Simulation summary

* ordered Ge0.5Si0.5O2 in Cmmm, +2% uniaxial deformation along [010]: rigid-ion Morse (force field) volume per atom 9.0 Å3/atom
* Ag2Se in I4/mmm, +1% biaxial strain in the (001) plane, other dimensions held: PBE average distance from each atom to its closest neighbor 2.808 Å, distance from silver to the closest atom in its first coordination shell 2.808 Å, maximum first-shell bond length around silver 2.808 Å
* ordered ZnSe0.5Te0.5 in P3m1: LDA bulk modulus K 61 GPa
* tetragonal perovskite barium titanate: PW91 computed E_g 1.86 eV; vs experiment: band gap 3.2 eV (undoped)
* ordered Cd0.25Hg0.25Zn0.5S in Cm, biaxially strained by -3% in the (100) plane: WC computed lowest direct band-gap energy E_dir 0.675 eV
* Ga2AlP2As in P3m1: r2SCAN bulk modulus K 84 GPa
* AuCdSb in F-43m: revPBE+D3(BJ) mean density of states in a window of roughly ±0.2 eV centred on E_F 0.302 states/eV per atom, Fermi velocity averaged over the Fermi surface 9.067 10⁵ m/s
* HfTi2VSe8 in P2/m: PBEsol (remark: doubtful: the average over energy may be far from the value at the Fermi level itself, and can even change the other way) mean density of states in a window of roughly ±0.4 eV centred on E_F 0.414 states/eV per atom